- Ba2IrPdO6 [Fm-3m], on the lattice of Ba2IrNiO6: CHGNet 0.3.0 (machine-learned potential) elastic stiffness c11 -59.29 GPa, elastic stiffness c12 241.5 GPa, elastic stiffness c44 37.64 GPa
- InBN2 [R3m]: DFT-PBEsol (remark: doubtful: the cell is unstable against strain in DFT) elastic stiffness c11 -87.96 GPa, elastic stiffness c12 448.5 GPa, elastic stiffness c13 113.4 GPa, elastic stiffness c33 543.3 GPa, elastic stiffness c44 55.68 GPa
- BaMgAu2As2 [P-3m1]: PET-OMat-S (machine-learned potential) elastic stiffness c11 141.6 GPa, elastic stiffness c12 66.84 GPa, elastic stiffness c13 30.79 GPa, elastic stiffness c33 63.96 GPa, elastic stiffness c44 -13.02 GPa
- Ga2Sb4N3P3 [P3m1]: PET-MAD-S 1.6 (machine-learned potential) (remark: doubtful: the cell is unstable against strain in DFT) elastic stiffness c11 104.8 GPa, elastic stiffness c12 52.58 GPa, elastic stiffness c13 21.34 GPa, elastic stiffness c33 36.63 GPa, elastic stiffness c44 -0.50 GPa
- AgAlSe2 [I4/mcm]: DFT-PBEsol (remark: doubtful: the cell is unstable against strain in DFT) elastic stiffness c11 -116.2 GPa, elastic stiffness c12 225.1 GPa, elastic stiffness c13 36.57 GPa, elastic stiffness c33 136.0 GPa, elastic stiffness c44 -4.10 GPa
- CuAu2AgIn2 [R3m]: PET-OMat-S (machine-learned potential) elastic stiffness c11 66.50 GPa, elastic stiffness c12 71.04 GPa, elastic stiffness c13 70.00 GPa, elastic stiffness c33 80.34 GPa, elastic stiffness c44 1.53 GPa
- TaPd2In [P4/mmm]: DFT-PBEsol (remark: doubtful: the cell is unstable against strain in DFT) elastic stiffness c11 144.6 GPa, elastic stiffness c12 173.0 GPa, elastic stiffness c13 141.2 GPa, elastic stiffness c33 180.4 GPa, elastic stiffness c44 46.55 GPa
- ordered CaIrSi0.75Ge0.25 [R3]: MACE-MPA-0 (machine-learned potential) elastic stiffness c11 108.9 GPa, elastic stiffness c12 80.46 GPa, elastic stiffness c13 70.00 GPa, elastic stiffness c33 132.5 GPa, elastic stiffness c44 10.28 GPa
- K5CuAs2 [R-3m]: PET-OMat-S (machine-learned potential) elastic stiffness c11 32.45 GPa, elastic stiffness c12 14.81 GPa, elastic stiffness c13 4.10 GPa, elastic stiffness c33 41.55 GPa, elastic stiffness c44 -1.49 GPa
- CoAgSb6 [R-3]: PET-OMat-S (machine-learned potential) (remark: doubtful: the cell is unstable against strain in DFT) elastic stiffness c11 66.65 GPa, elastic stiffness c12 74.47 GPa, elastic stiffness c13 41.28 GPa, elastic stiffness c33 64.89 GPa, elastic stiffness c44 16.31 GPa
- ordered YTa0.5Nb0.5Sn [P-4m2]: DFT-r2SCAN (remark: doubtful: the cell is unstable against strain in DFT) elastic stiffness c11 114.5 GPa, elastic stiffness c12 117.2 GPa, elastic stiffness c13 60.56 GPa, elastic stiffness c33 179.5 GPa, elastic stiffness c44 51.12 GPa
- LiHgSeH [R-3m]: PET-OMat-S (machine-learned potential) elastic stiffness c11 32.87 GPa, elastic stiffness c12 32.02 GPa, elastic stiffness c13 20.32 GPa, elastic stiffness c33 27.27 GPa, elastic stiffness c44 -2.94 GPa
- PdCuGa2 [P4/mmm]: SevenNet-l3i5 (machine-learned potential) elastic stiffness c11 114.6 GPa, elastic stiffness c12 120.9 GPa, elastic stiffness c13 109.2 GPa, elastic stiffness c33 163.6 GPa, elastic stiffness c44 13.55 GPa
- SrRhH6 [R-3m]: SevenNet-0 (machine-learned potential) elastic stiffness c11 53.11 GPa, elastic stiffness c12 33.15 GPa, elastic stiffness c13 33.84 GPa, elastic stiffness c33 95.40 GPa, elastic stiffness c44 5.07 GPa
- IrCu [Pm-3m]: PET-OMat-S (machine-learned potential) elastic stiffness c11 220.0 GPa, elastic stiffness c12 220.0 GPa, elastic stiffness c44 129.1 GPa
- Ba2In [P-62m]: DFT-r2SCAN elastic stiffness c11 16.64 GPa, elastic stiffness c12 23.78 GPa, elastic stiffness c13 11.99 GPa, elastic stiffness c33 29.16 GPa, elastic stiffness c44 11.98 GPa
- Sc4SeTe2 [R-3m]: SevenNet-0 (machine-learned potential) elastic stiffness c11 83.24 GPa, elastic stiffness c12 30.58 GPa, elastic stiffness c13 56.68 GPa, elastic stiffness c33 110.1 GPa, elastic stiffness c44 7.20 GPa
- Y3O4Br [P4/mmm]: DFT-PBEsol (remark: doubtful: the cell is unstable against strain in DFT) elastic stiffness c11 186.5 GPa, elastic stiffness c12 65.55 GPa, elastic stiffness c13 19.17 GPa, elastic stiffness c33 86.22 GPa, elastic stiffness c44 -8.42 GPa
- lead telluride (PbTe) [P63/mmc], started as wurtzite: DFT-PBEsol elastic stiffness c11 44.99 GPa, elastic stiffness c12 47.47 GPa, elastic stiffness c13 5.84 GPa, elastic stiffness c33 95.48 GPa, elastic stiffness c44 8.42 GPa, relative energy E_rel vs. the NiAs-type polymorph 97.77 meV/atom
- Mg3Pd4Hg2 [P-3m1]: MACE-MPA-0 (machine-learned potential) elastic stiffness c11 149.8 GPa, elastic stiffness c12 68.50 GPa, elastic stiffness c13 53.82 GPa, elastic stiffness c33 122.7 GPa, elastic stiffness c44 18.44 GPa
- SbB4P5 [R3m]: PET-MAD-S 1.6 (machine-learned potential) elastic stiffness c11 282.6 GPa, elastic stiffness c12 70.01 GPa, elastic stiffness c13 15.87 GPa, elastic stiffness c33 140.4 GPa, elastic stiffness c44 -8.80 GPa
- Rb4NaInLi2Te4 [I-42m]: DFT-r2SCAN elastic stiffness c11 30.10 GPa, elastic stiffness c12 9.30 GPa, elastic stiffness c13 13.91 GPa, elastic stiffness c33 25.40 GPa, elastic stiffness c44 -2.16 GPa
- ordered Rb0.5Li0.5AgTe [P-3m1]: PET-MAD-S 1.6 (machine-learned potential) elastic stiffness c11 47.80 GPa, elastic stiffness c12 27.64 GPa, elastic stiffness c13 13.33 GPa, elastic stiffness c33 41.05 GPa, elastic stiffness c44 -16.68 GPa
- WZnSi2 [I-4m2]: SevenNet-0 (machine-learned potential) (remark: doubtful: the cell is unstable against strain in DFT) elastic stiffness c11 199.9 GPa, elastic stiffness c12 248.4 GPa, elastic stiffness c13 164.3 GPa, elastic stiffness c33 218.5 GPa, elastic stiffness c44 35.81 GPa